Calculated properties

r²SCAN gives Nb3Fe8Zn in R3m, No. 160 a Zn magnetic moment of -0.09 μB.
r2SCAN+rVV10 gives C16H24Cl6N2Pt in P-1, No. 2 a principal component of the electric field gradient at the nitrogen site of -2.81 ×10²¹ V/m², an asymmetry parameter of the electric field gradient at N of 0.68, a N quadrupolar coupling constant CQ (absolute value) of 1.39 MHz and a highest-frequency N NQR line of 1.28 MHz.
r²SCAN predicts that IrGa2Al6 in P-62m, No. 189 has a worst-axis ρ0λ of 19.2 ×10⁻¹⁶ Ω m².
r²SCAN gives Y3AgSnS7 in P63, No. 173 a convex hull distance ΔE_hull of 41 meV atom⁻¹, a cohesive energy Ec of 4.87 eV/atom, a crystallographic density Dx of 4.59 g/cc and a formation enthalpy with spin-orbit coupling of -1.606 eV/atom.
r2SCAN+rVV10 gives C20H10O2 in C2/c, No. 15 an avg. Bader vol. (C) of 10.1 Å³, an avg. Bader vol. (H) of 6.9 Å³ and an avg. Bader vol. (O) of 13.5 Å³.
r²SCAN predicts that MnNiRhAl in F-43m, No. 216 has a density of electronic states at εF of 0.25 per eV per atom.
r²SCAN gives Ni4In2N in I4/mmm a shortest Ni–N bond length of 1.83 angstrom and a shortest Ni–In bond length of 2.63 angstrom.
r2SCAN+rVV10 shifted to the HSE06 gap predicts that C12H8Hg2I4N6 in P-1, No. 2 has a zero-frequency electronic refractive index of 2.09, an ε_inf of 4.35, a n(589 nm) of 2.37, a double refraction at long wavelengths of 0.362, an optical birefringence at 589 nm of 0.421 and a direct absorption onset at α = 1 μm⁻¹ of 2.08 eV.
r²SCAN predicts that Na2NiIO6 in C2/m, No. 12 has a principal component of the electric field gradient at the sodium site of -0.90 ×10²¹ V/m², an asymmetry parameter of the electric field gradient at Na of 0.19, a Na quadrupolar coupling constant CQ (absolute value) of 2.27 MHz, a highest-frequency Na NQR line of 1.14 MHz, a principal component of the electric field gradient at the nickel site of 2.97 ×10²¹ V/m² and an asymmetry parameter of the electric field gradient at Ni of 0.17.
r²SCAN predicts that Pt2Ag6Au in C2/m, No. 12 has a density of electronic states at εF of 0.27 per eV per atom.
r²SCAN gives Li6Au5Cd in Immm, No. 71 an optical absorption per unit volume of a small spherical particle in water between 400 and 700 nm of 13 μm²/μm³ and an optical absorption per unit volume of a small spherical particle in water between 700 and 1350 nm of 3.2 μm²/μm³.
r²SCAN gives Ta2CoB2 in Immm, No. 71 a Co-site μ_spin magnitude (incl. SOC) of 0.61 μB.